Compound  Symmetry  Method  Remark  ΔH_mix relative to InGaSbBi (R3m) and InGaAsBi (R3m) [meV per atom]
rhombohedral ordered InGaSb0.5As0.5Bi  R3m  optB88-vdW  doubtful: it includes the strain energy of another functional's geometry  5.245